Compound  Space group  System  Theory  Remark  Result
K-Au-Ga compound K$_2$AuGa  R3m, no. 160  -  rev-vdW-DF2  -  formation energy per atom -0.23 eV atom⁻¹
AgC$_3$N$_4$H$_2$  Pna2$_1$, no. 33  -  an optimally tuned hybrid (PBE-based)  -  tuned short-range Hartree–Fock exchange fraction 33.0 %; position variance ⟨r²⟩ − ⟨r⟩² of the tuning Wannier function 1.43 Å²
Hf-Ga compound Hf$_2$Ga  I4/mcm, no. 140  -  the bands' velocities (r2SCAN, with PBEsol's spin-orbit correction)  -  ħω_p (r2SCAN, incl. any SOC correction) 4.09 eV
Ba-Ag-Ga compound BaAgGa  P2$_1$3, no. 198  start: r²SCAN  G0W0 from r2SCAN  -  inelastic lifetime τ of 2 eV electrons in the G0W0 approximation 4.1 fs; G₀W₀ IMFP for 2 eV electrons 1.5 nm; τ$_h$ at 2 eV (G₀W₀) 2.5 fs; hole IMFP at 2 eV (G0W0) 1.0 nm; G₀W₀ IMFP for 5 eV electrons 0.4 nm
magnesium molybdenum oxide Mg$_4$Mo$_2$O$_9$  C2/c, no. 15  -  HSE06, of the electrons alone, at long wavelengths  -  birefringence 0.084; refractive index n 2.009
Mn$_2$Ge$_3$O$_8$  C2/m, no. 12  -  r2SCAN+U  -  net magnetic moment μ 0.00 μB per atom
scandium sulfide Sc$_3$S$_4$  I$\bar{4}$3d, no. 220  -  r2SCAN meta-GGA  -  volume per atom 17.9 Å^3/atom
strontium cadmium iridium oxide Sr$_3$CdIrO$_6$  R$\bar{3}$c, no. 167  -  r2SCAN meta-GGA  -  calculated bandgap energy 0.09 eV
AlCdSbSe  R3m, no. 160  -  HSE06+D3  -  net magnetic moment μ 0.00 μB per atom
Pr-Pt-Al compound PrPtAl  P$\bar{6}$2m, no. 189  -  anisotropic Eliashberg theory in r2SCAN  -  Tc within anisotropic Migdal-Eliashberg theory at the r2SCAN level 4.9 K
BiZn2VO6  P-1  -  r2SCAN meta-GGA  -  formation energy per atom -1.92 eV atom⁻¹
barium bismuth indium selenide Ba$_2$BiInSe$_5$  Cmc2$_1$, no. 36  -  derived from perturbation theory for the dielectric response (r2SCAN)  -  largest principal refractive index 2.88; average Born effective charge of In 2.77 e
AlFeMg$_2$KSi$_3$O$_{12}$  P1, no. 1  -  Boltzmann equation in r2SCAN  without scattering by spins  lattice thermal conductivity anisotropy ratio κ$_{max}$/κ$_{min}$ at 300 K (BTE, r2SCAN) 12.72; lowest directional κ$_L$ at 300 K (r2SCAN, phonon BTE) 0.68 W/m-K; average lattice thermal conductivity at 300 K from the Boltzmann transport equation with r2SCAN 5.75 W/m-K; mean phonon thermal conductivity κ$_{ph}$ at 300 K and 50 nm grain size calculated with the r2SCAN functional 4.3 W/m-K
La-Pd-Cu compound LaPd$_7$Cu$_5$  Imm2, no. 44  -  r2SCAN meta-GGA  -  net magnetic moment μ 0.00 μB per atom
MgZn2Te3  Cc  -  r2SCAN+rVV10  -  formation energy per atom -0.68 eV atom⁻¹
gadolinium sesquichloride  C2/m, no. 12  temperature: 300  Boltzmann equation in the hybrid HSE06  -  mean relative phonon linewidth at 300 K (BTE, HSE06) 1.48 %; fractional contribution of the wave-like channel to κ$_{ph}$ at T = 300 K (BTE, HSE06 force constants) 3.25 %
lithium bismuth sulfide Li$_3$BiS$_3$  R$\bar{3}$, no. 148  -  r2SCAN meta-GGA  -  volume per atom 20.4 Å^3/atom
Zr-Mn-Bi compound Zr$_6$MnBi$_2$  P$\bar{6}$2m, no. 189  -  r2SCAN+rVV10  -  net magnetic moment μ 0.00 μB per atom
copper tantalum oxide CuTaO$_3$  C2/m, no. 12  -  HSE06, on the structure from r2SCANh  -  HSE06 electronic dielectric constant 4.25
magnesium zinc sulfide MgZn$_2$S$_3$  Cmc2$_1$, no. 36  -  r2SCAN meta-GGA  -  hydrostatic piezoelectric charge coefficient 0.3 pC/N; minimum principal strain per unit electric field along the polar axis -2.42 pC/N; max. piezoelectric shear coefficient d$_{shear}$ 6.7 pC/N; maximum thickness-shear electromechanical coupling coefficient k² 2.2 %
strontium copper fluoride Sr$_2$CuF$_6$  Cmce, no. 64  -  r2SCAN+U  the magnetic order is undecided  net magnetic moment μ 0.11 μB per atom
ThCr2Si2-type PrNi2As2  I4/mmm  -  r2SCAN, from the optical spectrum  -  Drude plasma frequency 4.45 eV
CdGaON  Pmn21  -  DD-RSH-CAM with spin-orbit coupling  -  calculated bandgap energy 2.11 eV
Li$_2$SiS$_3$  Cmc2$_1$, no. 36  -  r2SCAN meta-GGA  -  shear elastic modulus 19 GPa; Young modulus 49 GPa